Calculated properties

Al$_2$ScAs$_3$ (space group P$\bar{6}$m2, #187), on the lattice of ScAl2P3
functional: DFT-PBE
theoretical band gap: 0.0 eV